Simulation summary

Calculations on RuTa4P in P4/mcc, No. 124 with PBEsol yield a net spin moment of 0.0 μB/atom.
With r2SCAN+rVV10, we obtain for SnAlTe in R-3m, No. 166 a net spin moment of 0.0 μB/atom.
Calculations on SrHgS2 in R-3m with r2SCAN yield a net spin moment of 0.0 μB/atom.
With r2SCAN, we obtain for IrLaGe in P-6m2, No. 187 a net spin moment of 0.0 μB/atom.
Calculations on Rb2SrGeO4 in P21/m with r2SCAN yield a net spin moment of 0.0 μB/atom.
With r2SCAN, we obtain for RhSr2LiH6 in Fm-3m, No. 225 a net spin moment of 0.0 μB/atom.
With r2SCAN, we obtain for In3SrGe in I4mm, No. 107 a net spin moment of 0.0 μB/atom.
With PBE, we obtain for Sn2MgY2 in P4/mbm, No. 127 a net spin moment of 0.0 μB/atom.
With optB86b-vdW, we obtain for AgLi in I41/amd, No. 141 a net spin moment of 0.0 μB/atom.
Calculations on IrRh2PrB2 in P6/mmm, No. 191 with r2SCAN+rVV10 (remark: 4f moments left out) yield a net spin moment of 0.0 μB/atom.
Calculations on RbCuPdSe5 in P21/m with r2SCAN yield a net spin moment of 0.0 μB/atom.
Calculations on LaCaBa2Sb2 in Immm, No. 71 with r2SCAN+rVV10 yield a net spin moment of 0.0 μB/atom.
Calculations on Ag2Sc2C in P-3m1, No. 164 with r2SCAN yield a net spin moment of 0.0 μB/atom.
With r2SCAN, we obtain for Ag3O in P-31m a net spin moment of 0.0 μB/atom.
Calculations on BaPbW2O8 in I-4m2 with r2SCAN yield a net spin moment of 0.0 μB/atom.
Calculations on thallium(I) dichromate in P-1, No. 2 with r2SCAN+rVV10 yield a net spin moment of 0.0 μB/atom.
With r2SCAN, we obtain for pentaniobium trisilicide in I4/mcm, No. 140 a net spin moment of 0.0 μB/atom.
With HSE06, we obtain for Li2GeSe3 in Cmc21, No. 36 a net spin moment of 0.0 μB/atom.
Calculations on A15 BeMo3 with PBE yield a net spin moment of 0.0 μB/atom.
With r2SCAN, we obtain for AlNaS2 in R-3m, No. 166 a net spin moment of 0.0 μB/atom.
Calculations on AgInSiTe4 in Pc with r2SCAN+rVV10 yield a net spin moment of 0.0 μB/atom.
With r2SCAN, we obtain for boron orthophosphate in Pa-3, No. 205 a net spin moment of 0.0 μB/atom.
Calculations on CaRh2As2 in I4/mmm with PBEsol yield a net spin moment of 0.0 μB/atom.
Calculations on CsAsSe2 in P21/c, No. 14 with r2SCAN+rVV10 yield a net spin moment of 0.0 μB/atom.
With r2SCAN+rVV10, we obtain for GaMgCaP2 in R-3m, No. 166 a net spin moment of 0.0 μB/atom.
With r2SCAN+rVV10, we obtain for CeAgCs2Cl6 in Fm-3m, No. 225 (remark: the magnetic order is undecided) a net spin moment of 0.1 μB/atom.
Calculations on Tl2YCa in Fm-3m, No. 225 with r2SCAN yield a net spin moment of 0.0 μB/atom.
Calculations on CuLi3 in P63/mmc, No. 194 with r2SCAN yield a net spin moment of 0.0 μB/atom.
Calculations on PbLi2GeS4 in I-42m, No. 121 with r2SCAN+rVV10 yield a net spin moment of 0.0 μB/atom.
With r2SCAN, we obtain for Ba3O2(O2) in Imm2 a net spin moment of 0.0 μB/atom.
Calculations on CsSc3Bi2Te2 in P3m1 with PBEsol yield a net spin moment of 0.0 μB/atom.
Calculations on BiThI in P4/nmm with r2SCAN+rVV10 yield a net spin moment of 0.0 μB/atom.